First-principles data

[PBE+D3] (11-20) rhombohedral ordered In0.5Al0.5As0.5Sb0.5 surface [R3m], 6.5 Å thick (remark: doubtful: it includes the strain energy of another functional's geometry): surface formation energy = 0.71 J/m^2